| compound | case | functional | remark | result |
|---|---|---|---|---|
| initially clean buckled-dimer Si(100)-p(2×2) with 13.5 F atoms added per nm² | one impact of a neutral 15 eV Ar atom, normal incidence, impact parameters 0.72 Å to F (1.0 Å above the surface) and 1.81 Å to Si (0.2 Å below), slab at 0 K, depth measured from the topmost host atom, positive inward | r²SCAN molecular dynamics | one trajectory, not a mean | distance from the projectile to its nearest atom (at 1.3 fs) 3.27 Å; distance from the projectile to its nearest atom (at 8.9 fs) 2.64 Å; distance from the projectile to its nearest atom (at 16.7 fs) 2.05 Å; distance from the projectile to its nearest atom (at 25.5 fs) 1.71 Å; distance from the projectile to its nearest atom (at 39.7 fs) 2.10 Å; distance from the projectile to its nearest atom (at 55.8 fs) 2.30 Å |
| monoclinic HfO2(-111) after fluorination to a coverage of 18.3 F/nm² | one impact of a neutral 50 eV Xe atom, normal incidence, impact parameters 1.14 Å to F (1.0 Å above the surface) and 1.30 Å to Hf (0.5 Å below), slab at 0 K, depth measured from the topmost host atom, positive inward | r²SCAN molecular dynamics | one trajectory, not a mean | distance from the projectile to its nearest atom (at 49.6 fs) 1.97 Å; distance from the projectile to its nearest atom (at 53.7 fs) 2.02 Å; distance from the projectile to its nearest atom (at 113.8 fs) 2.44 Å; distance from the projectile to its nearest atom (at 221.5 fs) 2.89 Å; distance from the projectile to its nearest atom (at 310.7 fs) 3.55 Å; distance from the projectile to its nearest atom (at 370.5 fs) 3.72 Å |